Computed values

Q: What does the study of doping limits (r2SCAN+rVV10, against HSE06's band edges) give for trigonal Al2Mg2S5 in P-3m1?
A: The n-type doping limit below the CBM is 0.75 eV and the p-type Fermi level limit above E_v is 0.93 eV.

Task: estimate the the study of doping limits (r2SCAN, against HSE06's band edges) result for orthorhombic O3SnTl2 in Pnma.
Answer: n-type doping limit below the CBM 0.06 eV and p-type Fermi level limit above E_v 0.33 eV

Task: estimate the the study of doping limits (r2SCAN+rVV10, against HSE06's band edges) result for monoclinic Ga4LiNa3Se6 in C2/m.
Answer: n-type doping limit below the CBM 0.95 eV and p-type Fermi level limit above E_v 0.62 eV

Q: What does the study of doping limits (r2SCAN, against HSE06's band edges) give for monoclinic MgO4Zn3 in Cm?
A: The n-type doping limit below the CBM is -1.53 eV and the p-type Fermi level limit above E_v is 0.25 eV.

Task: estimate the the study of doping limits (r2SCAN+rVV10, against HSE06's band edges) result for orthorhombic LiN2Nb in Pnma.
Answer: n-type doping limit below the CBM -0.41 eV and p-type Fermi level limit above E_v 1.29 eV

Q: What does the study of doping limits (r2SCAN+rVV10, against HSE06's band edges) give for orthorhombic Ba2N8Si5 in Pmn2_1?
A: The n-type doping limit below the CBM is 0.58 eV and the p-type Fermi level limit above E_v is 0.04 eV.

Task: estimate the the study of doping limits (r2SCAN, against HSE06's band edges) result for Zr6Ga2O in Fm-3m.
Answer: n-type doping limit below the CBM -0.57 eV and p-type Fermi level limit above E_v 0.00 eV

Task: estimate the the study of doping limits (r2SCAN+rVV10, against HSE06's band edges) result for aluminum arsenide (AlAs).
Answer: n-type doping limit below the CBM -0.56 eV, p-type Fermi level limit above E_v -0.34 eV and higher of the two doping limits, each measured into the gap from its band edge -0.34 eV

Q: What does the study of doping limits (r2SCAN, against HSE06's band edges) give for Ag4BeGe2S7 in Cc?
A: The n-type doping limit below the CBM is 0.662 eV and the p-type Fermi level limit above E_v is 0.12 eV.

Q: What does the study of doping limits (r2SCAN+rVV10, against HSE06's band edges) give for LiAlTe2 in I-42d?
A: The n-type doping limit below the CBM is 0.87 eV, the p-type Fermi level limit above E_v is 0.29 eV and the higher of the two doping limits, each measured into the gap from its band edge is 0.87 eV.

Task: estimate the the study of doping limits (r2SCAN+rVV10, against HSE06's band edges) result for tetragonal As4HgSn2Zn in I-4.
Answer: n-type doping limit below the CBM -0.66 eV, p-type Fermi level limit above E_v 0.12 eV and lower of the two doping limits, each measured into the gap from its band edge -0.66 eV

Task: estimate the the study of doping limits (r2SCAN, against HSE06's band edges) result for orthorhombic Ca5In2Sb6 in Pbam.
Answer: n-type doping limit below the CBM -0.27 eV and p-type Fermi level limit above E_v -0.55 eV

Task: estimate the the study of doping limits (r2SCAN, against HSE06's band edges) result for rhombohedral Cd4O5Zn in R3m.
Answer: n-type doping limit below the CBM -2.11 eV, p-type Fermi level limit above E_v 0.78 eV and lower of the two doping limits, each measured into the gap from its band edge -2.11 eV

Task: estimate the the study of doping limits (r2SCAN, against HSE06's band edges) result for rhombohedral InKO2 in R-3m.
Answer: n-type doping limit below the CBM -0.55 eV and p-type Fermi level limit above E_v 0.61 eV

Q: What does the study of doping limits (r2SCAN, against HSE06's band edges) give for α-TeO2 in P41212?
A: The n-type doping limit below the CBM is 1.08 eV.

Task: estimate the the study of doping limits (r2SCAN, against HSE06's band edges) result for orthorhombic CuPS in Pnma.
Answer: n-type doping limit below the CBM -0.19 eV, p-type Fermi level limit above E_v -1.56 eV and lower of the two doping limits, each measured into the gap from its band edge -1.56 eV

Q: What does the study of doping limits (r2SCAN+rVV10, against HSE06's band edges) give for rhombohedral NaTe2Tm in R-3m?
A: The n-type doping limit below the CBM is -0.60 eV and the p-type Fermi level limit above E_v is -0.19 eV.

Task: estimate the the study of doping limits (r2SCAN+rVV10, against HSE06's band edges) result for tetragonal BeCu2SnTe4 in I-4.
Answer: n-type doping limit below the CBM 0.33 eV and p-type Fermi level limit above E_v -0.19 eV

Q: What does the study of doping limits (r2SCAN, against HSE06's band edges) give for monoclinic CdCu2Se3SiTe in Cm?
A: The n-type doping limit below the CBM is 0.616 eV and the p-type Fermi level limit above E_v is 0.03 eV.

Task: estimate the the study of doping limits (r2SCAN, against HSE06's band edges) result for Tl2CdGeTe4 in I-42m.
Answer: n-type doping limit below the CBM 0.22 eV

Task: estimate the the study of doping limits (r2SCAN+rVV10, against HSE06's band edges) result for tetragonal BiLaOS2.
Answer: n-type doping limit below the CBM -0.45 eV and p-type Fermi level limit above E_v 0.69 eV

Q: What does the study of doping limits (r2SCAN, against HSE06's band edges) give for monoclinic Ga3N4Y in Cm?
A: The n-type doping limit below the CBM is -1.10 eV, the p-type Fermi level limit above E_v is 1.05 eV and the higher of the two doping limits, each measured into the gap from its band edge is 1.05 eV.

Q: What does the study of doping limits (r2SCAN+rVV10, against HSE06's band edges) give for β-strontium cyanamide in R-3m?
A: The n-type doping limit below the CBM is -0.59 eV and the p-type Fermi level limit above E_v is 1.11 eV.

Q: What does the study of doping limits (r2SCAN, against HSE06's band edges) give for orthorhombic Cu2S2Se2SnZn in Fmm2?
A: The n-type doping limit below the CBM is 0.35 eV and the p-type Fermi level limit above E_v is 0.01 eV.